compound & space group & case & theory & result & experimental value \\
\hline
ZrVGe & I4/mmm, No. 139 & - & r2SCAN & mass per unit volume 7.04 g/cm³; DOS(E$_{F}$) 0.48 per eV per atom & - \\
La3CI5 & P-1 & - & r2SCAN+rVV10 & mass per unit volume 5.22 g/cm³; signed distance to the hull of all other phases (positive above) 2 meV atom⁻¹; cohesive energy per atom 4.60 eV atom⁻¹ & - \\
Co$_{5}$Pd$_{13}$Sn$_{2}$ & P4/mmm, No. 123 & - & PBE & mass per unit volume 10.70 g/cm³; signed distance to the hull of all other phases (positive above) 69 meV atom⁻¹; cohesive energy per atom 4.13 eV atom⁻¹; DOS(E$_{F}$) 0.95 per eV per atom & - \\
CoTe (cobalt monotelluride) & P6$_{3}$/mmc, No. 194 & - & PBEsol & mass per unit volume 9.27 g/cm³; DOS(E$_{F}$) 0.75 per eV per atom & density = 8.77 g/cm³ (B8) \\
Tm$_{2}$Ag$_{5}$In & R-3m, No. 166 & - & PBE & mass per unit volume 10.01 g/cm³; signed distance to the hull of all other phases (positive above) 31 meV atom⁻¹; DOS(E$_{F}$) 0.55 per eV per atom & - \\
CaMn2O4 & C2221 & - & r2SCAN+U+rVV10 & mass per unit volume 4.73 g/cm³ & CaMn2O4 (marokite, Pbcm): density = 4.64 g/cm³ (single crystal) \\
Cu3Au-type Pt$_{3}$Pb & - & - & PBE & mass per unit volume 18.68 g/cm³; signed distance to the hull of all other phases (positive above) 40 meV atom⁻¹; cohesive energy per atom 4.96 eV atom⁻¹; DOS(E$_{F}$) 0.32 per eV per atom & - \\
LiCrH$_{2}$ & P4/nmm, No. 129 & - & r2SCAN & mass per unit volume 3.08 g/cm³; cohesive energy per atom 2.56 eV atom⁻¹; DOS(E$_{F}$) 0.17 per eV per atom & - \\
MnScN$_{2}$ & I4$_{1}$/amd, No. 141 & - & r2SCAN & mass per unit volume 5.12 g/cm³; signed distance to the hull of all other phases (positive above) 88 meV atom⁻¹; cohesive energy per atom 5.50 eV atom⁻¹; DOS(E$_{F}$) 0.02 per eV per atom & - \\
LaCu2Ag3 & P6/mmm & - & r2SCAN & mass per unit volume 8.59 g/cm³; cohesive energy per atom 3.49 eV atom⁻¹; DOS(E$_{F}$) 0.63 per eV per atom & - \\
LiSn$_{2}$Te$_{3}$ & Immm, No. 71 & no spin & r2SCAN & mass per unit volume 5.91 g/cm³; cohesive energy per atom 2.95 eV atom⁻¹; DOS(E$_{F}$) 0.412 per eV per atom & - \\
LuFe2SiC & Cmcm & - & r2SCAN & mass per unit volume 8.35 g/cm³; signed distance to the hull of all other phases (positive above) -24 meV atom⁻¹; cohesive energy per atom 5.64 eV atom⁻¹; DOS(E$_{F}$) 0.33 per eV per atom & - \\
MnBe$_{2}$B$_{2}$ & Immm, No. 71 & no spin & r2SCAN & mass per unit volume 4.12 g/cm³; cohesive energy per atom 4.53 eV atom⁻¹; DOS(E$_{F}$) 0.395 per eV per atom & - \\
NaPrTc$_{2}$O$_{6}$ & Pmn2$_{1}$, No. 31 & - & r2SCANh & mass per unit volume 6.42 g/cm³ & - \\
Tl$_{3}$Sb$_{2}$Te$_{4}$I & R-3m, No. 166 & - & r2SCAN+rVV10 & mass per unit volume 7.15 g/cm³; signed distance to the hull of all other phases (positive above) 13 meV atom⁻¹; cohesive energy per atom 2.74 eV atom⁻¹ & - \\
NiFeOF$_{3}$ & Pmmm, No. 47 & - & r2SCAN+U & mass per unit volume 4.71 g/cm³; signed distance to the hull of all other phases (positive above) 44 meV atom⁻¹ & - \\
NdIrSi & P213 & - & PBE & mass per unit volume 9.43 g/cm³; signed distance to the hull of all other phases (positive above) 1 meV atom⁻¹; DOS(E$_{F}$) 0.29 per eV per atom & - \\
Li4FeF7 & F-43m & - & r2SCAN+U & mass per unit volume 2.54 g/cm³; signed distance to the hull of all other phases (positive above) 21 meV atom⁻¹ & - \\
KZn4Sb3O12 & R3 & - & PBE & mass per unit volume 5.44 g/cm³; signed distance to the hull of all other phases (positive above) -23 meV atom⁻¹; cohesive energy per atom 4.00 eV atom⁻¹ & - \\
CrSbO$_{4}$ (chromium antimonate) & Cmmm, No. 65 & - & r2SCAN+U+rVV10 & mass per unit volume 6.14 g/cm³; signed distance to the hull of all other phases (positive above) 9 meV atom⁻¹ & - \\
Li$_{2}$Ba & P6$_{3}$/mmc, No. 194 & - & r2SCAN & mass per unit volume 2.36 g/cm³; cohesive energy per atom 1.73 eV atom⁻¹; DOS(E$_{F}$) 0.55 per eV per atom & - \\
K2Ti6O12S & C2/m & - & r2SCAN+rVV10 & mass per unit volume 3.27 g/cm³; signed distance to the hull of all other phases (positive above) 48 meV atom⁻¹; cohesive energy per atom 6.34 eV atom⁻¹ & - \\
NaZnSb & P4/nmm & - & PBE & mass per unit volume 4.66 g/cm³; signed distance to the hull of all other phases (positive above) 7 meV atom⁻¹; cohesive energy per atom 1.94 eV atom⁻¹; DOS(E$_{F}$) 0.133 per eV per atom & - \\
cubic antiperovskite La$_{3}$AlN & - & - & PBE & mass per unit volume 5.74 g/cm³; signed distance to the hull of all other phases (positive above) -72 meV atom⁻¹; cohesive energy per atom 5.03 eV atom⁻¹; DOS(E$_{F}$) 0.53 per eV per atom & - \\
Eu$_{2}$AlF$_{7}$ & P-1, No. 2 & - & PBE & mass per unit volume 5.21 g/cm³; signed distance to the hull of all other phases (positive above) 36 meV atom⁻¹; cohesive energy per atom 5.18 eV atom⁻¹ & - \\
LiCrVF$_{6}$ & P312, No. 149 & - & r2SCAN & mass per unit volume 3.90 g/cm³; signed distance to the hull of all other phases (positive above) 16 meV atom⁻¹; cohesive energy per atom 4.79 eV atom⁻¹ & - \\
Cd$_{3}$GaSb$_{3}$ & P2$_{1}$/c, No. 14 & - & r2SCAN+rVV10 & mass per unit volume 6.31 g/cm³; signed distance to the hull of all other phases (positive above) 45 meV atom⁻¹; cohesive energy per atom 2.26 eV atom⁻¹ & - \\
LiLu$_{2}$Os$_{3}$ & P6$_{3}$/mmc, No. 194 & no spin & r2SCAN & mass per unit volume 15.09 g/cm³; cohesive energy per atom 6.03 eV atom⁻¹; DOS(E$_{F}$) 0.74 per eV per atom & - \\
Cr$_{2}$Mn$_{2}$Ge$_{2}$N & I-4m2, No. 119 & - & r2SCAN+rVV10 & mass per unit volume 6.30 g/cm³; signed distance to the hull of all other phases (positive above) 97 meV atom⁻¹; cohesive energy per atom 4.18 eV atom⁻¹; DOS(E$_{F}$) 0.37 per eV per atom & - \\
AlBC & P21/m & - & PBE & mass per unit volume 2.98 g/cm³; cohesive energy per atom 5.67 eV atom⁻¹; DOS(E$_{F}$) 0.12 per eV per atom & - \\
NaCa$_{2}$Ta$_{3}$O$_{10}$ & I-4m2, No. 119 & - & r2SCAN+rVV10 & mass per unit volume 6.08 g/cm³; signed distance to the hull of all other phases (positive above) 79 meV atom⁻¹; cohesive energy per atom 6.85 eV atom⁻¹ & - \\
Cs$_{4}$Ti$_{2}$Si$_{2}$S$_{11}$ & P1, No. 1 & no spin & r2SCAN+rVV10 & mass per unit volume 2.95 g/cm³; cohesive energy per atom 4.28 eV atom⁻¹ & - \\